Task: estimate the ωB97X-D3(BJ) result for gaseous IrF6⁻ (triplet, anion of: iridium hexafluoride).
Answer: smallest iridium–fluorine internuclear separation (central atom to ligand) 1.854 angstrom, longest centre–ligand distance r_max(Ir–F) 1.901 angstrom, smallest angle subtended at iridium by two bonded fluorine atoms 90 degrees and maximum F-Ir-F angle 180 degrees